Computed values

orthorhombic ordered Hf0.75Zr0.25O2 (Immm) was studied in GGA-PBE (remark: without LO-TO splitting), where its highest phonon wavenumber at q = 0 (without LO–TO splitting) equals 770 cm^-1.

Within PET-OMat-S (machine-learned potential), rhombohedral TiNiSi4 (R-3m) (remark: without LO-TO splitting) is found to have a highest phonon wavenumber at q = 0 (without LO–TO splitting) of 391 cm^-1.

Cd4ZnS3Se2 (Imm2) was studied in GGA-PBEsol (remark: without LO-TO splitting), where its highest phonon wavenumber at q = 0 (without LO–TO splitting) equals 308 cm^-1.

Within GGA-PBE, GeSi4C (P3m1) (remark: without LO-TO splitting) is found to have a highest phonon wavenumber at q = 0 (without LO–TO splitting) of 734 cm^-1.

Within PET-MAD-S 1.6 (machine-learned potential), trigonal HfTi2N3 (P-3m1) (remark: without LO-TO splitting) is found to have a highest phonon wavenumber at q = 0 (without LO–TO splitting) of 559 cm^-1.

NiCu2Al4 (R3m) was studied in MACE-MPA-0 (machine-learned potential) (remark: without LO-TO splitting), where its highest phonon wavenumber at q = 0 (without LO–TO splitting) equals 324 cm^-1.

Within MACE-MPA-0 (machine-learned potential), rhombohedral In4GaAs2Sb3 (R3m) (remark: without LO-TO splitting) is found to have a highest phonon wavenumber at q = 0 (without LO–TO splitting) of 203 cm^-1.

Tl3Cl2I (P-6m2) was studied in GGA-PBE (remark: without LO-TO splitting), where its highest phonon wavenumber at q = 0 (without LO–TO splitting) equals 148 cm^-1.

Hf2TiC3 (I4/mmm) was studied in SevenNet-0 (machine-learned potential) (remark: without LO-TO splitting), where its highest phonon wavenumber at q = 0 (without LO–TO splitting) equals 668 cm^-1.

YSc4N5 (I4/m) was studied in PET-MAD-S 1.6 (machine-learned potential) (remark: without LO-TO splitting), where its highest phonon wavenumber at q = 0 (without LO–TO splitting) equals 568 cm^-1.

Cd2Hg3Se2Te3 (Cm) was studied in MACE-MPA-0 (machine-learned potential) (remark: without LO-TO splitting), where its highest phonon wavenumber at q = 0 (without LO–TO splitting) equals 159 cm^-1.

Zr3WRu2Si3 (Amm2) was studied in PET-OMat-S (machine-learned potential) (remark: without LO-TO splitting), where its highest phonon wavenumber at q = 0 (without LO–TO splitting) equals 395 cm^-1.

Within SevenNet-l3i5 (machine-learned potential), rhombohedral CoAgAl4 (R-3m) (remark: without LO-TO splitting) is found to have a highest phonon wavenumber at q = 0 (without LO–TO splitting) of 397 cm^-1.

Within GGA-PBEsol, monoclinic Ga2Al3NP4 (Cm) (remark: without LO-TO splitting) is found to have a highest phonon wavenumber at q = 0 (without LO–TO splitting) of 612 cm^-1.

Within EAM (force field), monoclinic Pt3Ag2 (C2/m) (remark: without LO-TO splitting) is found to have a highest phonon wavenumber at q = 0 (without LO–TO splitting) of 198 cm^-1.

Mg4CdS5 (I-4m2) was studied in GGA-PBEsol (remark: without LO-TO splitting), where its highest phonon wavenumber at q = 0 (without LO–TO splitting) equals 401 cm^-1.

Within PET-OMat-S+D3(BJ) (machine-learned potential), trigonal Sn3SSe5 (P31m) (remark: without LO-TO splitting) is found to have a highest phonon wavenumber at q = 0 (without LO–TO splitting) of 279 cm^-1.

Within MACE-MPA-0 (machine-learned potential), monoclinic ordered W0.5Mo0.5Si2 (C2/m) (remark: without LO-TO splitting) is found to have a highest phonon wavenumber at q = 0 (without LO–TO splitting) of 400 cm^-1.

orthorhombic PtPdZn2 (Cmcm) was studied in PET-OMAD-S (machine-learned potential) (remark: without LO-TO splitting), where its highest phonon wavenumber at q = 0 (without LO–TO splitting) equals 218 cm^-1.

trigonal InAlPSb (P3m1) was studied in GGA-PBE (remark: without LO-TO splitting), where its highest phonon wavenumber at q = 0 (without LO–TO splitting) equals 321 cm^-1.

monoclinic AuCu4Al5 (Cm) was studied in EAM (force field) (remark: doubtful: it relaxed to a cell whose proportions differ from the given one's by over 8%; without LO-TO splitting), where its highest phonon wavenumber at q = 0 (without LO–TO splitting) equals 315 cm^-1.

monoclinic BiSb3Te6 (Pm) was studied in PBE+D3(BJ) (remark: without LO-TO splitting), where its highest phonon wavenumber at q = 0 (without LO–TO splitting) equals 162 cm^-1.

orthorhombic WIrO4 (Cmmm) was studied in PET-MAD-S 1.6 (machine-learned potential) (remark: without LO-TO splitting), where its highest phonon wavenumber at q = 0 (without LO–TO splitting) equals 730 cm^-1.

Within MACE-MPA-0 (machine-learned potential), orthorhombic HfNiGeSi (Pmn2_1) (remark: without LO-TO splitting) is found to have a highest phonon wavenumber at q = 0 (without LO–TO splitting) of 306 cm^-1.

orthorhombic Fe2CoNi (Imm2) was studied in PET-OMat-S (machine-learned potential) (remark: without LO-TO splitting), where its highest phonon wavenumber at q = 0 (without LO–TO splitting) equals 297 cm^-1.

K4BePAs (R3m) was studied in PET-MAD-S 1.6 (machine-learned potential) (remark: without LO-TO splitting), where its highest phonon wavenumber at q = 0 (without LO–TO splitting) equals 837 cm^-1.

Within GGA-PBE, Ga5As4Sb (Cm) (remark: without LO-TO splitting) is found to have a highest phonon wavenumber at q = 0 (without LO–TO splitting) of 253 cm^-1.

Within MACE-MPA-0 (machine-learned potential), orthorhombic Ga3PAsSb (Imm2) (remark: without LO-TO splitting) is found to have a highest phonon wavenumber at q = 0 (without LO–TO splitting) of 321 cm^-1.

monoclinic WMoSe3Te (P2/m) was studied in MACE-MPA-0+D3(BJ) (machine-learned potential) (remark: without LO-TO splitting), where its highest phonon wavenumber at q = 0 (without LO–TO splitting) equals 309 cm^-1.

trigonal PtNiAl3 (P3m1) was studied in SevenNet-0 (machine-learned potential) (remark: without LO-TO splitting), where its highest phonon wavenumber at q = 0 (without LO–TO splitting) equals 314 cm^-1.

orthorhombic Ta2NbC3 (Immm) was studied in PET-OMat-S (machine-learned potential) (remark: without LO-TO splitting), where its highest phonon wavenumber at q = 0 (without LO–TO splitting) equals 609 cm^-1.

rhombohedral TlInP2 (R3m) was studied in SevenNet-l3i5 (machine-learned potential) (remark: without LO-TO splitting), where its highest phonon wavenumber at q = 0 (without LO–TO splitting) equals 315 cm^-1.